1. Ge2BiSbSe6 (space group Cm): LDA density of states within about 0.2 eV of the Fermi level 0.325 states/eV per atom
2. hcp elemental gallium: HSE06 density of states within about 0.2 eV of the Fermi level 0.380 states/eV per atom, mean Fermi velocity 16.64 10⁵ m/s
3. tristrontium aluminate (space group I4/mmm, No. 139), (100) plane strained biaxially by +2.4%: PBEsol+D3(BJ) hole mass (harmonic mean over directions) 1.077 m_e
4. Sr2RhPtSi2 (strontium rhodium platinum silicide) (space group P-4m2, No. 115): vdW-DF3-opt2 volume 23.2 Å³ per atom
5. ordered Ba0.5Sr0.5GaF5 (space group Imm2, No. 44): r²SCANh computed smallest direct gap 7.105 eV
6. HfMn2Cu3 (space group P4/mmm): HSE03 (remark: doubtful: it relaxed to a cell whose proportions differ from the given one's by over 8%) density of states within about 0.4 eV of the Fermi level 0.503 states/eV per atom, spin polarisation near the Fermi level 8.64 %, largest spin moment on one atom 4.484 μB
7. PdFe2Te4 (palladium iron telluride) (space group C2/m, No. 12): rMS-RPBEl (remark: doubtful: it includes the strain energy of another functional's geometry) formation energy -0.15 eV per atom
8. ScNbZr6 intermetallic (space group P-6m2, No. 187): r2SCAN density of states within about 0.2 eV of the Fermi level 0.911 states/eV per atom
9. Mg5NiIn (space group P4/mmm), -1.5% biaxial strain in the (001) plane: PBEsol density of states within about 0.2 eV of the Fermi level 0.401 states/eV per atom, mean in-plane stress, positive in tension -0.485 GPa
10. Pb2CrWO6 (lead chromium tungsten oxide) (space group Fm-3m, No. 225), under uniaxial strain of +1.6% in the [110] direction, other dimensions fixed: r2SCAN density of states within about 0.2 eV of the Fermi level 0.225 states/eV per atom, spin polarisation near the Fermi level -99.84 %, largest spin moment on one atom 2.592 μB, energy relative to the unstrained cell 2.462 meV/atom, uniaxial stress, positive in tension 4.411 GPa
11. Ti5W intermetallic (space group P6/mmm, No. 191): MS0 formation energy 0.07 eV per atom
12. In3AlSb4 (space group Pc): SCAN0 (remark: doubtful: it includes the strain energy of another functional's geometry) energy relative to the I-42m order 3.096 meV/atom
13. VAg3 intermetallic (space group Pm-3m, No. 221): r²SCAN+rVV10 (remark: doubtful: it includes the strain energy of another functional's geometry) formation energy 0.27 eV per atom
14. C8H7Cl4N2O2 (space group P2_1/m, No. 11): r²SCAN+D3(BJ) shortest distance from H to its first shell of neighbours 1.016 Å, longest distance from H to its first shell of neighbours 1.091 Å
15. CsMnVCl6 (cesium manganese vanadium chloride) (space group P312, No. 149): MACE-MPA-0 (machine-learned potential) shear modulus (Hill average) 6.88 GPa, Young's modulus (Hill average) 18.14 GPa, elastic constant C11 37.70 GPa, elastic constant C12 17.16 GPa, elastic constant C13 7.62 GPa, elastic constant C33 20.11 GPa
16. W4MoGe3 (tungsten molybdenum germanide) (space group I4/mcm, No. 140): PET-MAD-S 1.6 (machine-learned potential) elastic constant C44 81.43 GPa, Poisson's ratio (Hill average) 0.302, longitudinal speed of sound in a polycrystal 4.936 km/s, transverse speed of sound in a polycrystal 2.631 km/s, elastic Debye temperature 354.6 K